{"compound": "C6H3Cl3", "space_group": "C2/c, no. 15", "system": "-2.4% equibiaxial strain in (001)", "method": "r2SCAN+rVV10", "hole effective mass (harmonic mean over directions) [m_e]": 1.788, "strain energy per atom [meV per atom]": 1.414, "⟨σ∥⟩ (tension positive) [GPa]": -0.661}
{"compound": "ScSeCl", "space_group": "Pmmn, no. 59", "method": "DFT (LDA)", "remark": "doubtful", "hole effective mass (harmonic mean over directions) [m_e]": 0.470}
{"compound": "Ba4SrO5", "space_group": "I4/m, no. 87", "method": "BLYP", "hole effective mass (harmonic mean over directions) [m_e]": 1.004}
{"compound": "C8H6N2O2Se4", "space_group": "P-1", "system": "on the lattice of C8H6N2O2S4", "method": "rVV10", "hole effective mass (harmonic mean over directions) [m_e]": 0.297}
{"compound": "K2Li2HfS4", "space_group": "C2/m, no. 12", "system": "+1.12% [010]/[001] shear strain", "method": "DFT-r2SCAN", "remark": "doubtful", "hole effective mass (harmonic mean over directions) [m_e]": 0.769}
{"compound": "Pb2Hg3Te5", "space_group": "I-4m2, no. 119", "method": "DFT-PBEsol", "remark": "doubtful: the gap is so narrow that the bands may be inverted", "hole effective mass (harmonic mean over directions) [m_e]": 0.369}
{"compound": "C7H7ClO4", "space_group": "P-1, no. 2", "method": "DFT (LDA)", "remark": "doubtful", "hole effective mass (harmonic mean over directions) [m_e]": 4.950}
{"compound": "SrLa2S2F4", "space_group": "I4/mmm, no. 139", "method": "DFT-PBEsol", "hole effective mass (harmonic mean over directions) [m_e]": 0.622, "modulus of rigidity (Hill average) [GPa]": 47.23, "polycrystalline Young's modulus (Hill) [GPa]": 121.3, "elastic tensor component C11 [GPa]": 158.3, "elastic tensor component C12 [GPa]": 58.40}
{"compound": "Fr4NaAg3S4", "space_group": "C2/m", "system": "at 1 GPa", "method": "DFT-r2SCAN", "hole effective mass (harmonic mean over directions) [m_e]": 1.160}
{"compound": "TeAsCl", "space_group": "C2/m, no. 12", "method": "LAK", "hole effective mass (harmonic mean over directions) [m_e]": 0.542}
{"compound": "Li4UO5", "space_group": "I4/m", "method": "DFT-r2SCAN", "remark": "doubtful", "hole effective mass (harmonic mean over directions) [m_e]": 4.212}
{"compound": "SbPbF7", "space_group": "P-1, no. 2", "method": "r2SCAN+rVV10", "hole effective mass (harmonic mean over directions) [m_e]": 3.045}
{"compound": "BaCaCdP2", "space_group": "Cmc21, no. 36", "system": "in the BaCaZnP2 lattice", "method": "SG4", "hole effective mass (harmonic mean over directions) [m_e]": 0.315}
{"compound": "diarsenic pentoxide", "space_group": "P63/mmc, no. 194", "method": "PBEsol+D3(BJ)", "hole effective mass (harmonic mean over directions) [m_e]": 1.796}
{"compound": "cobalt phosphoselenide", "space_group": "P21/c, no. 14", "method": "DFT-r2SCAN", "remark": "doubtful: the gap is so narrow that the bands may be inverted", "hole effective mass (harmonic mean over directions) [m_e]": 0.349}
{"compound": "CaGa4O7", "space_group": "C2/c, no. 15", "system": "uniaxial ε_[010] = +1.5%, ε⊥ = 0", "method": "GLLB-SC", "remark": "doubtful", "hole effective mass (harmonic mean over directions) [m_e]": 2.109}
{"compound": "Ba2HfSTe2Se", "space_group": "Immm, no. 71", "method": "MS-PBEl", "hole effective mass (harmonic mean over directions) [m_e]": 0.365}
{"compound": "C8H14O6Te2", "space_group": "P-1, no. 2", "method": "OFR2", "remark": "doubtful", "hole effective mass (harmonic mean over directions) [m_e]": 3.300}
{"compound": "BeCaO2", "space_group": "I-42d, no. 122", "method": "DFT-r2SCAN", "hole effective mass (harmonic mean over directions) [m_e]": 1.330, "modulus of rigidity (Hill average) [GPa]": 56.17, "polycrystalline Young's modulus (Hill) [GPa]": 148.2, "elastic tensor component C11 [GPa]": 311.3, "elastic tensor component C12 [GPa]": 97.60}
{"compound": "MgGa2SnN4", "space_group": "Pmm2, no. 25", "method": "r2SCAN+SOC", "hole effective mass (harmonic mean over directions) [m_e]": 0.333}
{"compound": "Na2LaSbSe4", "space_group": "P2/m, no. 10", "method": "r2SCAN-L", "hole effective mass (harmonic mean over directions) [m_e]": 0.475}
{"compound": "cadmium diphosphide", "space_group": "Pna21, no. 33", "system": "P = 2 GPa", "method": "TASK", "hole effective mass (harmonic mean over directions) [m_e]": 0.539}
{"compound": "Al3GaS4F4", "space_group": "P3m1, no. 156", "method": "r2SCAN+D3(BJ)", "hole effective mass (harmonic mean over directions) [m_e]": 1.951, "modulus of rigidity (Hill average) [GPa]": 20.07, "polycrystalline Young's modulus (Hill) [GPa]": 50.69, "elastic tensor component C11 [GPa]": 103.0, "elastic tensor component C12 [GPa]": 33.92}
{"compound": "Sc2Si4O11", "space_group": "P-1", "method": "rev-vdW-DF2", "remark": "doubtful", "hole effective mass (harmonic mean over directions) [m_e]": 5.993}